First-principles data

Q: What does SOGGA give for Na₂Ni₃ in C2/m, no. 12?
A: The magnetic moment is 0.21 μ_B/atom.

Task: estimate the PBEsol result for NaBiTi₂O₆ in P4mm, no. 99.
Answer: formation energy from the elements -2.52 eV/atom